When dicalcium stannate (Ca2SnO4) [Pbam] (at 6 GPa) is calculated with DFT-r2SCAN, the distance from calcium to the furthest atom in its first coordination sphere is 2.729 Å and the volumetric strain is -4.078 %.